Calculated properties

HSE06 gives AgBiO2 (P63/mmc) a theoretical least direct gap of 2.69 eV, a theoretical band gap with spin-orbit coupling of 1.26 eV and a theoretical least direct gap with spin-orbit coupling of 2.47 eV. GW (G0W0 from r2SCAN) predicts that α-ZrNI (Pmmn) has a theoretical least direct gap of 2.79 eV, a quasiparticle weight at valence top of 0.79, a quasiparticle weight at conduction bottom of 0.79, a theoretical band gap with spin-orbit coupling of 2.63 eV and a theoretical least direct gap with spin-orbit coupling of 2.63 eV.